CaYPt₄Si₄ (P4mm, No. 99) | r2SCAN | ρ: 9.82 g cm⁻³ | energy relative to competing phases: 0 meV per atom | cohesive energy of the solid: 5.85 eV per atom | electronic DOS g(EF): 0.41 per eV per atom
InAsTe (Pnma, No. 62) | vdW-DF3-opt2 | ρ: 5.86 g cm⁻³ | energy relative to competing phases: 59 meV per atom; vs expt.: InAsTe (cubic): density = 6.1 g/cm³ (calculated from lattice parameter, X-ray diffraction)
Sr₈Ca₁₅YSb₁₆ (Cm, No. 8) | HSEsol | ρ: 3.93 g cm⁻³ | energy relative to competing phases: 28 meV per atom
half-Heusler TiPtSn (F-43m, No. 216) | optB86b-vdW | ρ: 10.14 g cm⁻³ | energy relative to competing phases: -161 meV per atom
Sr23Ca8CuO32 (Pmmm) | r²SCAN0 | ρ: 4.73 g cm⁻³ | energy relative to competing phases: 67 meV per atom
Mg₂CdTe₃ (Cc, No. 9) | r2SCAN | ρ: 4.40 g cm⁻³ | energy relative to competing phases: 2 meV per atom | cohesive energy of the solid: 2.78 eV per atom
Na₂CdSnSe₄ (I-42m, No. 121) | r²SCAN+rVV10 | ρ: 4.09 g cm⁻³ | cohesive energy of the solid: 3.06 eV per atom
TcPt2 (Immm) | r2SCAN | ρ: 18.29 g cm⁻³ | energy relative to competing phases: 27 meV per atom | cohesive energy of the solid: 6.05 eV per atom | electronic DOS g(EF): 0.72 per eV per atom
TiCrC₂ (R-3m, No. 166) | r²SCAN+rVV10 | ρ: 5.50 g cm⁻³ | energy relative to competing phases: 65 meV per atom | cohesive energy of the solid: 6.48 eV per atom | electronic DOS g(EF): 0.38 per eV per atom
Sr7Mg16NiP16 (Cm) | PBEsol | ρ: 2.88 g cm⁻³ | energy relative to competing phases: 82 meV per atom
Tl₂MnCl₄ (I4/mmm, No. 139) | r²SCAN+rVV10 | ρ: 5.24 g cm⁻³ | energy relative to competing phases: 16 meV per atom | cohesive energy of the solid: 3.34 eV per atom
inverse spinel Mg₂SnO₄ (Imma, No. 74) | r2SCAN | ρ: 4.76 g cm⁻³ | energy relative to competing phases: 10 meV per atom | cohesive energy of the solid: 5.08 eV per atom; vs expt.: Mg2SnO4 (Fd-3m): density = 4.74 g/cm³
Ca₁₆BiAl₂₃O₅₂ (I-4, No. 82) | r2SCAN | ρ: 2.80 g cm⁻³ | energy relative to competing phases: 58 meV per atom | cohesive energy of the solid: 6.10 eV per atom
Sc₅N₄ (R-3m, No. 166) | PBEsol | ρ: 4.10 g cm⁻³ | energy relative to competing phases: 16 meV per atom | electronic DOS g(EF): 0.22 per eV per atom
Mg₃TiO₄ (Pm-3m, No. 221) | r2SCAN | ρ: 3.98 g cm⁻³ | energy relative to competing phases: 183 meV per atom | cohesive energy of the solid: 5.40 eV per atom | electronic DOS g(EF): 0.14 per eV per atom
Cu3Cd2O5 (Cmmm) | r2SCAN | ρ: 7.14 g cm⁻³ | energy relative to competing phases: 114 meV per atom | cohesive energy of the solid: 3.65 eV per atom